## Si6CSn4Ge [P1]
LDA results
volume: 21.5 Å³/atom

## Ni9TiZrY [R3m], (0001) biaxial strain, ε = -1%
PBEsol results
density of states within about 0.4 eV of the Fermi level: 1.062 states/eV per atom
energy relative to the unstrained cell: 2.818 meV/atom
mean in-plane stress, positive in tension: -3.687 GPa

## Mo8Nb2Ta [C2/m]
LDA results
density of states within about 0.4 eV of the Fermi level: 0.536 states/eV per atom

## Pt2MnTa [I4/mmm]
WC results
density of states within about 0.2 eV of the Fermi level: 0.570 states/eV per atom
mean Fermi velocity: 4.785 10⁵ m/s
spin polarisation near the Fermi level: -19.90 %
largest spin moment on one atom: 2.754 μB